First-principles data

When a neutral Sr-on-Ba antisite (14-fold site) in Ba2Sr2Cu [P4/mmm] (30-atom cell, from the pure elements) is calculated with MACE-MPA-0 (machine-learned potential), the defect formation enthalpy ΔH_f is -0.04 eV.

When 3R-YCuO2 is calculated with SOGGA11-X, the calculated max. energy gap near E_F is 6.137 eV and the calculated gap between the highest occupied and lowest unoccupied levels is 6.137 eV. As measured, YCuO2 (phase not stated) has an optical gap of 3.5 eV.

When double perovskite strontium copper tungstate(100) surface (8.0 Å slab) is calculated with PBEsol, the work function φ is 5.35 eV.

When orthorhombic La2Cu2O5(100) surface [Pbam, #55] (8.1 Å slab) is calculated with vdW-DF3-opt1, the work function φ is 3.71 eV.

We ran r2SCAN on Lu2Sc2Cu4O4Se3S [I4mm] (remark: doubtful: the cell and its end members may not have kept one structure) and found that its ΔE_mix vs. P4mm LuScCu2O2Se2 and P4mm LuScCu2O2S2 is 3.362 meV atom⁻¹.

We ran HISS on the (10-10) surface of IrAlF6 [R-3] (7.1 Å film) and found that its calculated VBM–CBM gap is 3.42 eV.

We ran SevenNet-0+D3(BJ) (machine-learned potential) on a neutral silver vacancy defect (site 2 of 2) in tetragonal Ag2HgGeTe4 [I-4, #82] (32-atom host supercell, chemical potentials taken from the elemental phases) and found that its defect formation enthalpy ΔH_f is 0.21 eV.

When K2NiF4-type calcium orthosilicate(100) surface (8.9 Å slab) is calculated with PET-OMat-S (machine-learned potential), the γ_surf is 1.13 J/m^2.

We ran r2SCAN on silicon replacing arsenic in monoclinic NaH4AsO5 [P2_1/m, #11] (1 of 4 replaced) and found that its calculated max. energy gap near E_F is 3.678 eV and its calculated gap between the highest occupied and lowest unoccupied levels is 1.232 eV.

We ran HSE06 on Ni2CuAl [I4/mmm] and found that its density of states within about 0.4 eV of the Fermi energy is 0.233 states/eV per atom.

When a (111) film of Ir3Rh (~9 Å thick) is calculated with LDA (remark: doubtful), the density of states within about 0.2 eV of the Fermi energy is 1.148 states/eV per atom.

When tetragonal WMo2Cr(110) surface [P4/mmm, #123] (6.5 Å slab) is calculated with r2SCAN+rVV10, the work function φ is 4.85 eV.

We ran SevenNet-l3i5 (machine-learned potential) on tungsten replacing molybdenum (site 2 of 3) in tetragonal TiNbMo6 [P4/mmm, #123] (1 of 24 replaced) and found that its energy of substitution is -0.11 eV.

We ran HSEsol on chlorine replacing sulfur (next to 2 Hf and 1 Zr) in a sheet of HfZrTiS6 (5.56% Cl doping) (remark: doubtful: the k-mesh, or the interpolation on it, may be too coarse) and found that its electron affinity (EA) is 5.08 eV.

We ran r2SCAN on cubic SrPd4In [F-43m, #216] and found that its unit-cell edge length a is 7.673 angstrom.

When triclinic PtTeCl2 [P-1, #2] is calculated with vdW-DF2 (remark: doubtful), the reciprocal of the direction-averaged inverse hole effective mass is 1.510 m0.

When a neutral P vacancy in Ac2PH2Br [P-3m1] (24-atom cell, from the pure elements) is calculated with MS1 (remark: doubtful: it includes the strain energy of another functional's geometry), the defect formation enthalpy ΔH_f is 4.30 eV.

When orthorhombic SnGeSc4Te8 [C222, #21] is calculated with PBEsol (remark: doubtful: it relaxed to a cell whose proportions differ from the given one's by over 8%), the cell volume per atom is 28.9 A^3/atom.

When a neutral aluminum vacancy defect in triclinic Ba2SrAl2As4 [P-1, #2] (supercell of 36 atoms) is calculated with DD-r2SCANH (remark: doubtful), the M_tot per cell is 1 Bohr magnetons.

We ran BLYP on tetragonal La2AuGe [P4/mmm, #123] and found that its density of states within about 0.2 eV of the Fermi energy is 1.020 states/eV per atom and its average Fermi velocity is 3.108 10⁵ m/s.

We ran r2SCAN on the (11-20) surface of MgB [R-3m] (4.7 Å film) and found that its γ_surf is 1.68 J/m^2.

When tetragonal SrAuAs(110) surface [I4_1md, #109] (12.4 Å slab) is calculated with r2SCAN, the calculated VBM–CBM gap is 0.38 eV.

We ran TM on orthorhombic Si2As2O [Cmc2_1, #36] (remark: doubtful: it includes the strain energy of another functional's geometry) and found that its formation energy from the elements is -0.69 eV/atom.

We ran PBEsol on FeNiZn2 [P4/mmm] and found that its net magnetization is 0.55 μB/atom.

We ran AK13 on orthorhombic Li2SiTeSe2 [Cmc2_1, #36] and found that its reciprocal of the direction-averaged inverse hole effective mass is 0.754 m0.

We ran optB88-vdW on a sheet of monoclinic Al3B5N5P3 [Cm, #8] (1-layer) (remark: doubtful) and found that its IP is 5.11 eV.

We ran r2SCAN on Y substituting for Sr in SrCuBi [P4/nmm] (1 in 8) and found that its energy of substitution is 0.42 eV.

We ran BEEF-vdW on monoclinic Co2Pt2Ni3 [C2/m, #12] and found that its density of states within about 0.2 eV of the Fermi energy is 1.042 states/eV per atom, its spin polarization near the Fermi level is -71.13 % and its highest spin magnetic moment among all atomic sites is 1.798 Bohr magnetons.

We ran r2SCAN on ruthenium replacing germanium in hexagonal Bi2Ge3O9 [P6_3/m, #176] (1 of 6 replaced) (remark: doubtful: it includes the strain energy of another functional's geometry) and found that its energy of substitution is 3.62 eV.

We ran PBEsol on the (11-20) surface of SnGe4S4Te [R3m] (5.8 Å film) and found that its γ_surf is 0.38 J/m^2.

We ran HSE06 on tetragonal PtPd3(100) surface [I4/mmm, #139] (7.8 Å slab) and found that its work function φ is 5.25 eV.

When tetragonal CaLa2Zn [P4mm, #99] is calculated with PET-MAD-S 1.6 (machine-learned potential), the cell volume per atom is 31.7 A^3/atom.